Calculated properties

Task: estimate the MACE-MPA-0 (machine-learned potential) result for CdHg3Zn4Se8 [P3m1] (ε_biax = -0.8% in the (10-10) plane).
Answer: energy relative to the unstrained structure 0.802 meV atom⁻¹ and ⟨σ∥⟩ (tension positive) -0.594 GPa

Task: estimate the EAM (force field) result for TiCoCu [I4mm] (+2.4% (001) biaxial strain, out-of-plane dimension fixed) (remark: doubtful: it relaxed to a cell whose proportions differ from the given one's by over 8%).
Answer: energy relative to the unstrained structure 11.61 meV atom⁻¹ and ⟨σ∥⟩ (tension positive) 5.443 GPa

Q: What does MEAM (force field) give for Co3Al4 [I4/mmm] (ε_biax = +1.5% in the (001) plane) (remark: doubtful: it relaxed to a cell whose proportions differ from the given one's by over 8%)?
A: The energy relative to the unstrained structure is 4.019 meV atom⁻¹ and the ⟨σ∥⟩ (tension positive) is 3.369 GPa.

Q: What does CHGNet 0.3.0 (machine-learned potential) give for FeNi2Au [R-3m] (ε_biax = -1.5% in the (0001) plane)?
A: The energy relative to the unstrained structure is 4.756 meV atom⁻¹ and the ⟨σ∥⟩ (tension positive) is -3.893 GPa.

Task: estimate the PET-OMAD-S (machine-learned potential) result for HfNb2Si2C5 [R3m] (-4.5% biaxial strain in the (0001) plane).
Answer: energy relative to the unstrained structure 57.61 meV atom⁻¹ and ⟨σ∥⟩ (tension positive) -16.53 GPa

Task: estimate the PET-OMat-S (machine-learned potential) result for FeIr6Cu [P4/mmm] (-1.2% uniaxial strain along [110]).
Answer: energy relative to the unstrained structure 2.316 meV atom⁻¹ and uniaxial tensile stress (negative in compression) -4.713 GPa

Q: What does MACE-MPA-0 (machine-learned potential) give for Mn4GaGe3 [R3] (ε_biax = +1.2% in the (10-10) plane)?
A: The energy relative to the unstrained structure is 2.623 meV atom⁻¹ and the ⟨σ∥⟩ (tension positive) is 2.515 GPa.

Q: What does r2SCAN+D3(BJ) give for C4H8N10O8 [P-1] (+1.5% biaxial strain in the (001) plane)?
A: The energy relative to the unstrained structure is 0.442 meV atom⁻¹ and the ⟨σ∥⟩ (tension positive) is 0.544 GPa.

Task: estimate the PET-MAD-S 1.6 (machine-learned potential) result for Ru7Al [Fm-3m] (under +2.25% shear between [110] and [001]).
Answer: energy relative to the unstrained structure 3.556 meV atom⁻¹ and tangential stress 3.706 GPa

Task: estimate the SevenNet-l3i5 (machine-learned potential) result for rock-salt InN (ε_biax = -1.6% in the (001) plane).
Answer: energy relative to the unstrained structure 6.033 meV atom⁻¹ and ⟨σ∥⟩ (tension positive) -4.799 GPa

Q: What does PET-OMat-S (machine-learned potential) give for Tl2WBr6 [Fm-3m] (-3% (111) biaxial strain, out-of-plane dimension fixed)?
A: The energy relative to the unstrained structure is 6.711 meV atom⁻¹ and the ⟨σ∥⟩ (tension positive) is -1.193 GPa.

Q: What does PET-OMAD-S (machine-learned potential) give for MgRh4Al3 [Cmmm] (+1.5% (001) biaxial strain, out-of-plane dimension fixed)?
A: The energy relative to the unstrained structure is 7.282 meV atom⁻¹ and the ⟨σ∥⟩ (tension positive) is 5.609 GPa.

Task: estimate the MEAM (force field) result for L10 PtFe [P4/mmm] (ε_biax = +0.8% in the (001) plane) (remark: not the ground state).
Answer: energy relative to the unstrained structure 1.017 meV atom⁻¹ and ⟨σ∥⟩ (tension positive) 1.480 GPa

Q: What does CHGNet 0.3.0 (machine-learned potential) give for Mg8SeTe7 [Pmm2] (+3% strain applied along the [010] axis)?
A: The energy relative to the unstrained structure is 1.677 meV atom⁻¹ and the uniaxial tensile stress (negative in compression) is 0.512 GPa.

Q: What does PBEsol give for RbZnAuTe2 [Cmme] (ε_biax = +2.4% in the (010) plane)?
A: The energy relative to the unstrained structure is 3.325 meV atom⁻¹ and the ⟨σ∥⟩ (tension positive) is 0.700 GPa.

Task: estimate the SevenNet-0 (machine-learned potential) result for beta-PbO2 [P42/mnm] (under +4.5% shear between [001] and [110]).
Answer: energy relative to the unstrained structure 3.717 meV atom⁻¹ and tangential stress 1.804 GPa

Task: estimate the PBEsol result for beta-cristobalite SiO2 [I-42d] (+2.4% biaxial strain in the (100) plane).
Answer: energy relative to the unstrained structure 4.446 meV atom⁻¹ and ⟨σ∥⟩ (tension positive) 2.209 GPa

Q: What does r2SCAN+D3(BJ) give for β-InSe [P63/mmc] (-1% uniaxial strain along [0001])?
A: The energy relative to the unstrained structure is 0.293 meV atom⁻¹ and the uniaxial tensile stress (negative in compression) is -0.325 GPa.

Task: estimate the PBEsol result for Sr2SiGeH12 [R-3m] (ε_biax = -1.2% in the (0001) plane).
Answer: energy relative to the unstrained structure 1.163 meV atom⁻¹ and ⟨σ∥⟩ (tension positive) -1.354 GPa

Q: What does PBEsol give for CoIn3 [P42/mnm] (+2.25% uniaxial strain along [110], other dimensions held)?
A: The energy relative to the unstrained structure is 4.767 meV atom⁻¹ and the uniaxial tensile stress (negative in compression) is 3.334 GPa.

Q: What does PBEsol give for Chevrel-phase Mo3Te4 (ε_biax = -1.6% in the (11-20) plane)?
A: The energy relative to the unstrained structure is 2.471 meV atom⁻¹ and the ⟨σ∥⟩ (tension positive) is -1.080 GPa.

Task: estimate the PET-OMat-S+D3(BJ) (machine-learned potential) result for Mg2SiS4 [P-3m1] (+2% strain applied along the [11-20] axis).
Answer: energy relative to the unstrained structure 1.378 meV atom⁻¹ and uniaxial tensile stress (negative in compression) 1.128 GPa

Q: What does r2SCAN+rVV10 give for Li3Ag2Cu [Amm2] (ε_biax = -3% in the (001) plane) (remark: doubtful)?
A: The energy relative to the unstrained structure is 8.076 meV atom⁻¹.

Q: What does SevenNet-l3i5 (machine-learned potential) give for SrCu2O3 [Cmmm] (under +3.6% shear between [001] and [010])?
A: The energy relative to the unstrained structure is 0.976 meV atom⁻¹ and the tangential stress is 0.635 GPa.

Q: What does PET-OMat-S (machine-learned potential) give for Zr2FeIr2CoAl2 [P-4m2] (+1% strain applied along the [001] axis)?
A: The energy relative to the unstrained structure is 0.786 meV atom⁻¹ and the uniaxial tensile stress (negative in compression) is 1.652 GPa.

Task: estimate the MACE-MPA-0 (machine-learned potential) result for Mn5Ga2Ge [I-4m2] (ε_biax = -2% in the (001) plane) (remark: not the ground state).
Answer: energy relative to the unstrained structure 3.707 meV atom⁻¹ and ⟨σ∥⟩ (tension positive) -2.364 GPa

Task: estimate the WC result for CoNiP [P4/nmm] (+3% (100) biaxial strain, out-of-plane dimension fixed).
Answer: energy relative to the unstrained structure 31.39 meV atom⁻¹ and ⟨σ∥⟩ (tension positive) 13.98 GPa

Q: What does SevenNet-0 (machine-learned potential) give for rhombohedral LaFeO3 (+1% strain applied along the [11-20] axis) (remark: doubtful: the cells may differ in a second way, such as a distortion that only some of them made, so their differences needn't come from the stated change)?
A: The energy relative to the unstrained structure is 0.658 meV atom⁻¹.

Task: estimate the PET-MAD-S 1.6 (machine-learned potential) result for Ba3Mg4Zn2Sb6 [P31m] (uniaxially strained by -2.4% along [11-20], zero transverse strain).
Answer: energy relative to the unstrained structure 4.319 meV atom⁻¹ and uniaxial tensile stress (negative in compression) -1.898 GPa

Q: What does r2SCAN give for Ga2Te5 [I4/m] (+3% uniaxial strain along [100])?
A: The energy relative to the unstrained structure is 3.030 meV atom⁻¹ and the uniaxial tensile stress (negative in compression) is 1.042 GPa.

Q: What does rev-vdW-DF2 give for Hg3Bi2S2Cl8 [C2/m] (ε_biax = +1.6% in the (100) plane)?
A: The energy relative to the unstrained structure is 1.565 meV atom⁻¹ and the ⟨σ∥⟩ (tension positive) is 0.700 GPa.

Q: What does PET-OMAD-S (machine-learned potential) give for Co3Si [P63/mmc] (+2% strain applied along the [0001] axis)?
A: The energy relative to the unstrained structure is 4.957 meV atom⁻¹ and the uniaxial tensile stress (negative in compression) is 7.777 GPa.